First-principles data

With r2SCAN+rVV10, we obtain for CsTi9Sn3Bi4 (P-6m2) a shear modulus of 18 GPa and an E of 46 GPa.
With RPBE, we obtain for the (011) surface of Mn3SnBi (Pnma) a DFT-RPBE adsorption energy E_ads of O of -0.84 eV, an E_ads of CO (RPBE) of -1.37 eV and a RPBE adsorption energy difference ΔE_O − ΔE_CO of 0.52 eV.